Computed values

tetragonal SrTiO3 in I4/mcm, Al on Ti's site, charge +1, spin 1, about C1 symmetry, nucleus: Sr with 12 O at 2.66 to 2.86 Å, 2.84 Å from the atom with the most spin; r2SCAN on HSE06 geometries (remark: some of the distortion may be the host's own); ⁸⁷Sr quadrupolar coupling constant CQ: 11.1 MHz; N↑ − N↓ in the atom's Voronoi cell: -0.005 electrons